Simulation summary

ClF₃ on a-HfO₂ with 6.7 F per nm², associative (non-dissociative) adsorption at 0.84 nm⁻² by r2SCAN+rVV10 (remark: partly dissociated, with a bond stretched by over 18%; one small patch, and a learned potential made the glass; the surface is metastable, as it has a lower form; at best metastable, as a reacted form is lower in r2SCAN+rVV10) -> shortest bond from adsorbate F to surface Hf 2.14 Å, shortest bond from adsorbate Cl to surface O 2.05 Å, largest change in Cl-F bond length on adsorption 0.334 Å